## 4H-SiC [P6<sub>3</sub>mc], missing silicon atom adjacent to a substitutional nitrogen impurity at the carbon site, 4H polytype, charge -2, spin 1/2, on the hexagonal site of C and the quasi-cubic site of Si, about C1 symmetry, nucleus: C with 4 Si at 1.88 to 1.90 Å, 2.92 Å from the atom with the most spin
PBEsol on HSE06 geometries results
carbon-13 contact hyperfine coupling: 14.6 MHz
dipolar part of the ¹³C hyperfine interaction, (A∥ − A<sub>iso</sub>)/2: 3.99 MHz
N↑ − N↓ in the atom's Voronoi cell: 0.039 electrons

## Al(N(CH<sub>3</sub>)<sub>2</sub>)F<sub>2</sub>(ad) → AlF<sub>2</sub>(ad) + N(CH<sub>3</sub>)<sub>2</sub>(ad) on γ-TiAl(110) (Al termination)
rev-vdW-DF2 results
Al-N bond length in the transition state (breaking bond): 3.15 angstrom
absolute value of the transition-state imaginary frequency, frozen slab: 107 cm⁻¹
q<sub>ads</sub>(TS), net Bader charge: -1.46 e
zero-point energy correction to the forward activation energy: -0.05 eV